DFT results

compound & case & theory & remark & ΔBE(Hf 4f7/2) vs. the substrate peak [eV] \\
\hline
fluorinated (001) surface of monoclinic HfO2 with a bridging F coverage of 7.6 nm⁻² & surface Hf atom (bonded to 4 O and 2 F, and to Cl of the adsorbate; 1.1 Å below the adsorbate-free surface's top heavy atom) beside intact adsorbed Cl2, coverage 0.95 per nm² & HSE06 ΔSCF on r2SCAN+rVV10 geometries & its lab check passed, but had no case like this; one of several forms of this termination; the surface is metastable, as it has a lower form; less sure for a transition metal in a compound & 0.15 \\